Task: estimate the r²SCAN result for fluorine incorporated in place of oxygen in a low-density amorphous InGaZnO$_4$ network (mass density 5.24 g/cm³) (charge -1, as a fluoride ion, with two electrons trapped near it, with F bonded to Ga at 1.96 Å, Zn at 2.11 Å, In at 2.47 Å) (remark: a learned potential made the glass).
Answer: highest harmonic wavenumber of the defect's atoms, with the host held 335 cm-1 and Bader charge of that F -0.80 e